r2SCAN+rVV10 predicts that GaNbWS$_5$ (#186) has a crystallographic density D$_x$ of 5.62 g/cm3, an energy above the lowest-energy combination of other phases of 233 meV atom⁻¹, an atomization energy per atom of 4.99 eV atom⁻¹ and an electronic DOS g(E$_F$) of 0.50 per eV per atom.

r2SCAN meta-GGA gives the (131) facet of NiTh$_4$N$_3$ (#63) (NM calculation) a surface energy per unit area of 1.3 J m-2.

r2SCAN+U gives DyV8O12 (I41/amd) (remark: 4f moments left out) a maximum on-site magnetic moment of 1.83 μ_B, a μ_0M_s of 0.00 T and an energy gain of the FM state over the most stable alternative spin configuration of -55 meV per magnetic atom.

r2SCAN meta-GGA gives Ga$_2$B$_3$ (#147) a crystallographic density D$_x$ of 4.79 g/cm3, an energy above the lowest-energy combination of other phases of 219 meV atom⁻¹, an atomization energy per atom of 4.63 eV atom⁻¹ and an electronic DOS g(E$_F$) of 0.15 per eV per atom.

r2SCAN meta-GGA gives Cu$_2$Ga$_2$O$_5$ (#36) a volume of 10 A^3/atom.

r2SCAN meta-GGA predicts that YNiRuIrPdZn (#156) (remark: the magnetic order is undecided) has a total magnetic moment per atom of 0.0 Bohr magnetons per atom.

r2SCAN+rVV10 gives SrYAgTe3 (Pnma) a formation enthalpy of -1.4 eV atom⁻¹.

AFQMC on cohesion (with the RPA's size correction) predicts that Li$_5$BO$_4$ (#59) has an atomisation energy per atom calculated with AFQMC of 4.81 eV atom⁻¹ and a relative correlation contribution to the cohesive energy of 31 %.

r2SCAN meta-GGA gives CaTi5Ag (P21/m) a formation enthalpy of 0.0 eV atom⁻¹.

diffusion Monte Carlo on cohesion (with LDA's fixed nodes, against r2SCAN+rVV10) predicts that antifluorite Ca$_2$Si has a DMC correction to the cohesive energy of -0.38 eV atom⁻¹.

r2SCAN+rVV10 gives antifluorite Be$_2$Si a total magnetic moment per atom of 0.0 Bohr magnetons per atom.

r2SCAN+rVV10 gives BiRuO$_5$ (#167) (remark: the magnetic order is undecided) a total magnetic moment per atom of 0.1 Bohr magnetons per atom.

diffusion Monte Carlo on cohesion (with LDA's fixed nodes, against r2SCAN) gives AlBO3 (C2/c) a DMC correction to the cohesive energy of 0.02 eV atom⁻¹.

r2SCAN meta-GGA predicts that the (010) facet of CsAuI$_4$O$_{12}$ (#2) has a surface energy per unit area of 0.3 J m-2.

r2SCAN+DMFT at 600 K with a fixed double counting gives Cr5B3 (I4/mcm) (double counting: fixed, bands: r2scan, kelvin: 600) a share of the density of states projected onto magnetic ions at the poorer gap edge in dynamical mean-field theory (0 if there is no gap or a wide band sets it) of 0.00 %.

r2SCAN meta-GGA predicts that Sc$_3$Co$_3$Sn$_2$Ge (#189) has a total magnetic moment per atom of 0.0 Bohr magnetons per atom.

HSE06 hybrid DFT predicts that InAl4N5 (I-4) has a total magnetic moment per atom of 0.0 Bohr magnetons per atom.

r2SCAN meta-GGA predicts that IrO2 (P-3m1) has a crystallographic density D$_x$ of 10.25 g/cm3, an atomization energy per atom of 4.91 eV atom⁻¹ and an electronic DOS g(E$_F$) of 0.724 per eV per atom. Measurements on IrO2 (tetragonal, P42/mnm) find a density of 11.7 g/cm³ (298 K) and a cohesive energy of 4.6736 eV per atom (0 K).

r2SCAN meta-GGA gives CaGeO$_3$ (#15) a formation enthalpy of -2.5 eV atom⁻¹. In the lab, CaGeO3 (triclinic, P-1) shows a formation enthalpy of -1285.3 kJ/mol (298 K).

r2SCAN meta-GGA gives CO$_2$ (#136) a crystallographic density D$_x$ of 1.65 g/cm3, an energy above the lowest-energy combination of other phases of 8 meV atom⁻¹ and an atomization energy per atom of 5.79 eV atom⁻¹. In the lab, CO2 (solid, Pa-3) shows a density of 1.563 g/cm³ (dry ice).

r2SCAN+rVV10 gives Er$_2$TiS$_5$ (#62) a volume of 19 A^3/atom.

the RPA on formation and cohesion (on r2SCAN's orbitals) predicts that Al(AsF$_6$)F$_2$ (#12) has an E$_{coh}$ (RPA) of 4.00 eV atom⁻¹.

r2SCAN meta-GGA gives Na$_{10}$Ni$_7$Al$_{12}$O$_{36}$ (#12) a formation enthalpy of -2.3 eV atom⁻¹.

r2SCAN+U gives CrTc$_2$O$_2$F$_7$ (#5) a volume of 13 A^3/atom.

r2SCAN meta-GGA predicts that CoNi$_5$Al$_2$ (#38) (remark: the magnetic order is undecided) has a maximum on-site magnetic moment of 1.58 μ_B, a μ_0M_s of 0.00 T, a modulus of the electron spin polarization P(E$_F$) of 0.00 % and an energy gain of the FM state over the most stable alternative spin configuration of -4 meV per magnetic atom.

r2SCAN+rVV10 predicts that CuS2 (Pa-3) has a formation enthalpy of -0.2 eV atom⁻¹.

r2SCAN meta-GGA predicts that Li6Mn2ON2S (P4mm) has a crystallographic density D$_x$ of 2.93 g/cm3, an energy above the lowest-energy combination of other phases of 98 meV atom⁻¹ and an atomization energy per atom of 3.68 eV atom⁻¹.

r2SCAN meta-GGA gives CaLa2IrO6 (P2/c) a maximum on-site magnetic moment of 0.45 μ_B, a μ_0M_s of 0.00 T and an energy gain of the FM state over the most stable alternative spin configuration of -4 meV per magnetic atom.

r2SCAN meta-GGA gives Mn$_2$CoNi$_2$ (#12) a bulk modulus of 144 GPa.

r2SCAN+rVV10 predicts that P12O25 (P21/m) has a volume of 12 A^3/atom.

r2SCAN meta-GGA predicts that BaCu2S2 (P21/c) has a bulk modulus of 56 GPa.

r2SCAN meta-GGA predicts that Ga2ZrO5 (P21/c) has a volume of 10 A^3/atom.